Within r²SCAN, C on O's site in a stack of orthorhombic Hf0.5Zr0.5O2 between TiN(111) electrodes with 5.6 more O per nm² (1.4 Å from the electrode's outer plane at interface 2, at a site bonded to 3 Ti + 1 Zr, 6.3×10¹³ per cm²) (remark: one site in one model; the oxide holds a little charge at the Fermi level; only its sign was checked against measurements) is found to have a Δφ_bn (positive if EWF rises) of 0.11 eV.
Ta at the coincidence interface of Ru(0001) with N-terminated TiN(111) (substituting on the most open Ru site, one solute atom per 1.01 nm², matched at 16:13 surface cells, rotated by 13.9°, TiN strained by 0.3% and 0.3%) was studied in r²SCAN (remark: not checked against measurements; an idealized interface, with no sites tried inside the TiN), where its ΔE_seg (bulk Ru substitutional reference, negative = exothermic segregation) equals -0.13 eV.
Within a collision-limit estimate on ωB97M-V//PBE0-D3(BJ), the gas-phase reaction HfCl(NH2)3 → Hf(NH2)3 + Cl (remark: not checked against measurements) is found to have a log10 of the upper limit to the high-pressure-limit rate constant (s⁻¹) at 200 °C of -42.2, a log10 of the upper limit to the high-pressure-limit rate constant (s⁻¹) at 300 °C of -31.9 and a log10 of the upper limit to the high-pressure-limit rate constant (s⁻¹) at 400 °C of -24.7.
The reaction tBuCOOH → O2CtBu* + H* (by O-H scission, opening one of the surface's Si-O bonds; tBuCOOH = pivalic acid) on methylated a-SiO2 representing SiOCH, with surface densities of 2.8 nm⁻² for Si-CH3 and 1.4 nm⁻² for OH (1.45 nm² cell) was studied in rev-vdW-DF2//r²SCAN+rVV10 (remark: r2SCAN+rVV10 missed its lab check on barriers; one patch of a glass that a learned potential made; the slab may have a lower form), where its E_a from the adsorbed state equals 1.10 eV and its transition-state energy relative to the separated reactants equals 0.27 eV.